Simulation summary

We ran PBE on a (11-20) film of Ni (about 8 Å thick, with Co for the outermost Ni) and found that its WF is 4.35 eV.
We ran PBEsol on a thin (0001)-oriented layer of Co (about 14 Å thick, with Ni for the outermost Co) and found that its WF is 5.02 eV.